Calculations on Hf2ZrSnS8 (C2/m) with r²SCAN+D3(BJ) yield a computed smallest direct gap of 1.277 eV.
With HSE06, we obtain for AgAlS2 (P3m1) an elastic constant C44 of 22.34 GPa, a Poisson's ratio (Hill average) of 0.315, a longitudinal speed of sound in a polycrystal of 5.323 km/s, a transverse speed of sound in a polycrystal of 2.769 km/s and an elastic Debye temperature of 349.9 K.
With HSE06, we obtain for a neutral F interstitial in MnZnFe4O8 (F-43m) (28-atom cell) a net spin moment of the cell of 17 μB and a largest spin moment on one atom of 4.071 μB.
Calculations on Nd2CN2O2 (P-3m1) with v2-sregTM yield a magnetic moment of 0.86 μB per atom.
With r2SCAN, we obtain for CsMgZn3As3 (Pmm2) an electron effective mass of 0.22 electron masses.
Calculations on Mg6AuBi2 (P-62m) with PET-OMat-S (machine-learned potential) yield a shear modulus (Hill average) of 15.96 GPa, a Young's modulus (Hill average) of 42.79 GPa, an elastic constant C11 of 68.67 GPa, an elastic constant C12 of 35.02 GPa, an elastic constant C13 of 32.47 GPa and an elastic constant C33 of 65.78 GPa.
With PBEsol, we obtain for the (10-10) facet of Sc4AgZn2Al (R-3m) (4.1 Å film) a work function of 3.53 eV.
Calculations on the (001) facet of KICl2 (C2/c) (13.0 Å film) with r2SCAN yield an electron affinity of 3.97 eV.
With r2SCAN, we obtain for substitutional platinum on the gold site (PtAu) (next to 2 Au and 10 Cu) in Au3Cu13 (Amm2) (1 in 6) a substitution energy of -0.49 eV.
With HSE06, we obtain for the (100) facet of TiCuGeSi (P4/nmm) (5.4 Å film) a computed band gap of 0.00 eV.
With PBEsol, we obtain for Ag3PO4 (R3c) a computed band gap of 0.84 eV.
Calculations on a neutral missing sulfur atom (VS) (site 3 of 5) in Cd6HgS5Se2 (R3m) (42-atom cell, from the pure elements) with LDA (remark: doubtful: it includes the strain energy of another functional's geometry) yield a formation energy of 3.23 eV.